Computed values

With r²SCAN, we obtain for Ca1 Mg15 (space group P$\bar{6}$m2, hexagonal) an ε″ (interband, 0.5 eV) of 163, an ε″ (interband, 0.75 eV) of 118, an ε″ (interband, 1 eV) of 58, an ε″ (interband, 1.25 eV) of 28, an ε″ (interband, 1.5 eV) of 16 and an ε″ (interband, 2 eV) of 7.2. With r²SCAN+rVV10, we obtain for I6 Rb4 Yb1 (space group R$\bar{3}$c, rhombohedral) a m$_e$* in the ab plane of 0.35 m0 and an effective electron mass in the c direction of 0.30 m0. Calculations on O2 Zn1 Zr4 (space group Cmcm, orthorhombic) with r²SCAN yield a G-modulus of 79.3 GPa, a Young's modulus of 205 GPa, a ν of 0.29, a density of 7.10 g cm⁻³, a bulk modulus of elasticity of 161 GPa and a universal anisotropy index A^U of 0.33. Calculations on Ba2 Bi1 O4 (space group C2, monoclinic) with HSE yield a computed direct gap E$_g$^dir of 1.38 eV, a bandgap calculated with spin–orbit coupling (SOC) of 0.61 eV and a computed direct band gap with SOC of 1.35 eV. Calculations on SrSiF6 (space group R-3m) with r²SCAN shifted to the HSE06 gap yield a RI at 589 nm (polarization ⊥ c) of 1.44 and a n (E ∥ c, λ = 589 nm) of 1.46. With r²SCAN with spin–orbit coupling, we obtain for gold monoiodide (space group P4$_2$/ncm, tetragonal) a spin-orbit-induced spin splitting in the valence band of 0.00 meV, a linear-in-k valence-band spin-splitting parameter of 0.00 eV Å, a spin splitting Δ$_{CB}$ of 0.00 meV and a spin-splitting parameter α of the conduction band of 0.00 eV Å. With r²SCAN+rVV10, we obtain for Pa1 Pm1 S6 Sr2 (space group P2$_1$/c, monoclinic) a volume per atom of 26.5 Å3/atom. With r²SCAN shifted to the HSE06 gap, we obtain for Gd1 Ge2 O7 Sc1 (space group C2, monoclinic) a direct absorption onset at α = 1 μm⁻¹ of 5.93 eV, a computed optical absorption onset relative to E$_g$ of 0.15 eV, a direct absorption onset at α = 10 μm⁻¹ of 6.59 eV, a direct-transition absorption coefficient α(589 nm) of 0.00 per μm and a maximum theoretical PV efficiency for a 0.5-micrometer-thick absorber (direct absorption only) of 0.0 %. With r²SCAN+U+rVV10, we obtain for Cl2 F2 Ni1 Tl2 (space group C2/m, monoclinic) a Néel temperature T$_N$ of 5.3 K, a T$_{MF}$ of 20 K, a θ$_{CW}$ of 15 K, a spin wave (SW) bandwidth W$_{SW}$ of 11 meV and a fastest spin-wave speed of 0.78 km s⁻¹. With r²SCAN, we obtain for Mg2Nb2Ir3 (space group R-3m) a C11 of 285 GPa, a C12 of 129 GPa, a C13 of 94.3 GPa, a C33 of 180 GPa, a C44 of 64.4 GPa and a C14 of 16.1 GPa. With r²SCAN, we obtain for Cs2 F5 O1 Ti1 Tl1 (space group I4mm, tetragonal) a computed band-gap energy of 3.81 eV. With r²SCAN+rVV10, we obtain for Ca1 Cl1 H1 S1 (space group C2/m, monoclinic) an in-plane electron effective mass of 0.87 m0, a DOS effective mass m$_d$* of the conduction band of 1.9 m0, an effective conduction band density of states (300 K) of 6.7e+19 per cm³, a gap to the next-higher conduction band of 0.27 eV, a hole effective mass m$_p$* of 2.4 m0 and a hole eff. mass (in-plane) of 1.6 m0.